PBEsol predicts that MoAg (P21/m) has an E<sub>form</sub> of 0.4 eV per atom.
HSE06 gives Cu<sub>5</sub>Ta (No. 123) an E<sub>form</sub> of 0.1 eV per atom.
LDA gives RbLi2InBr6 (R-3) (remark: doubtful: it includes the strain energy of another functional's geometry) an E<sub>form</sub> of -1.6 eV per atom.
PBEsol predicts that Ga<sub>4</sub>Mo<sub>2</sub>Ti<sub>3</sub>Hf<sub>3</sub> (No. 12) has an E<sub>form</sub> of -0.4 eV per atom.
HSE06 predicts that Zn<sub>3</sub>HgBe<sub>2</sub>O<sub>6</sub> (No. 156) has an E<sub>form</sub> of -1.6 eV per atom.
PET-MAD-S 1.6 (machine-learned potential) predicts that Ti<sub>3</sub>SiN<sub>2</sub> (No. 194) has an E<sub>form</sub> of -1.6 eV per atom.
LAK gives Cu<sub>2</sub>PtTi (No. 123) an E<sub>form</sub> of -0.3 eV per atom.
PBEsol gives Ag<sub>3</sub>SbTe<sub>4</sub> (No. 12) an E<sub>form</sub> of 0.0 eV per atom.
WC gives RuMoCr (No. 74) (remark: doubtful: it includes the strain energy of another functional's geometry) an E<sub>form</sub> of 0.2 eV per atom.
r2SCAN+SOC gives CdZnMgSSe<sub>2</sub> (No. 9) (remark: doubtful: it includes the strain energy of another functional's geometry) an E<sub>form</sub> of -1.1 eV per atom.
HSE06 predicts that Sc5Al3N8 (R-3m) has an E<sub>form</sub> of -1.7 eV per atom.
PBEsol gives MgZrRuRh (P4mm) an E<sub>form</sub> of -0.5 eV per atom.
PET-MAD-S 1.6 (machine-learned potential) gives Zr<sub>2</sub>ScN<sub>3</sub> (No. 71) an E<sub>form</sub> of -2.1 eV per atom.
HSE06 predicts that Sn<sub>2</sub>LaBaGe<sub>2</sub> (No. 164) (remark: doubtful: it includes the strain energy of another functional's geometry) has an E<sub>form</sub> of -0.6 eV per atom.
BEEF-vdW gives Pt<sub>8</sub>MoCr (No. 83) (remark: doubtful: the cell isn't fully relaxed) an E<sub>form</sub> of -0.2 eV per atom.
PET-OMAD-S (machine-learned potential) gives Al<sub>3</sub>Zn<sub>2</sub>Ba (No. 191) an E<sub>form</sub> of -0.2 eV per atom.